| crystal | symmetry | system | method | result |
|---|---|---|---|---|
| BaAs3 | C2/m | +2% uniaxial strain along [001], other dimensions held | r²SCAN | density of states within about 0.2 eV of the Fermi level 0.057 states/eV per atom; energy relative to the unstrained cell 1.922 meV/atom; uniaxial stress, positive in tension 1.150 GPa |
| Rh$_{3}$PtAl$_{4}$ | Pmmm | - | PBEsol | density of states within about 0.2 eV of the Fermi level 0.257 states/eV per atom; shear modulus (Hill average) 99.37 GPa; Young's modulus (Hill average) 257.4 GPa; Poisson's ratio (Hill average) 0.295; longitudinal speed of sound in a polycrystal 6.019 km/s; transverse speed of sound in a polycrystal 3.244 km/s |
| HfTaSnTe6 | P3m1 | +1% uniaxial strain along [11-20] | MVS | density of states within about 0.2 eV of the Fermi level 0.312 states/eV per atom |
| LaCoIr | Imma | at 10 GPa | LDA | density of states within about 0.2 eV of the Fermi level 0.955 states/eV per atom |
| Re2SSeTe2 | P3m1 | - | LDA+SOC | density of states within about 0.2 eV of the Fermi level 0.861 states/eV per atom |
| CoSnAl$_{2}$ | Cmcm | - | WC | density of states within about 0.2 eV of the Fermi level 0.439 states/eV per atom |
| cubic perovskite TiLaO$_{3}$ | - | - | PBEsol | density of states within about 0.2 eV of the Fermi level 0.396 states/eV per atom |
| VGaO2 | R-3m | - | mBEEF | density of states within about 0.2 eV of the Fermi level 0.666 states/eV per atom; mean Fermi velocity 3.060 10⁵ m/s |